The (11-20) surface of Ba4N2HBr [R-3m] (6.0 Å film) was studied in HISS, where its calculated lowest direct bandgap equals 1.622 eV.

monoclinic Pt2Co4NiIr3Al10 [Cm, #8] was studied in GGA-PBEsol, where its mean atomic volume equals 12.6 A^3/atom.

The (10-10) surface of Hf3PdNi2Al3 [P-62m] (6.0 Å film) was studied in r2SCAN meta-GGA, where its density of states within about 0.2 eV of the Fermi energy equals 0.904 states/eV per atom.

Within GGA-PBEsol, rhombohedral Sc2BiSe [R-3m, #166] is found to have a lowest ω_opt(Γ) (< 0 if imaginary) of 118.8 cm⁻¹.